Calculated properties

optB88-vdW predicts that a nanosheet of NbSnPtSe2S4 has an enthalpy of mixing from the two-dimensional end members NbSnPtS6 and NbSnPtSe6 of the same structure type of 11.43 meV atom⁻¹.